crystal	case	theory	remark	E_ads of the reactant (negative if bound) [eV]	E(product) − E(separated reactants) [eV]
(110) surface of silicon with every outermost atom terminated by a single hydrogen atom	etch step (*Si)(*SiH)2SiF + H2O(g) → (*Si)(*SiH)SiF(OH) + *SiH2 (H2O breaking the Si-Si chain bond), simulation cell of 1.25 nm²	RPBE//r²SCAN+rVV10	not checked against measurements	0.00	0.69